Simulation summary

| Crystal | Space group | Case | Theory | Remark | Electron effective mass m* [m0] |
|---|---|---|---|---|---|
| BaPbTi2O6 | Pmm2 | +4.5% shear strain between [001] and [010] | PW91 | doubtful | 0.73 |
| TeF₄ | P2₁2₁2₁, no. 19 | +4.5% shear strain between [001] and [010] | GLLB-SC | doubtful | 1.46 |
| SnGeS2 | P4mm | - | DFT-LDA | doubtful: the gap is so narrow that the bands may be inverted | 0.33 |
| Al₅Ga₂As₇ | C2, no. 5 | -1.5% biaxial strain in the (100) plane | GGA-PBE | - | 0.35 |